* CsRbKAt3 in C2/m: PBE0 (remark: doubtful: it includes the strain energy of another functional's geometry) enthalpy of mixing ΔH_mix from the P-3m1 end members CsK2At3 and CsRb2At3 1.744 meV per atom